Simulation summary

crystal  symmetry  case  method  product of bulk resistivity and electron mean free path, ρ₀λ, for constant mean free path [×10⁻¹⁶ Ω m²]
MgCu2-type SrAl2  Fd-3m  r2SCAN structure  r2SCAN + spin-orbit coupling  13.3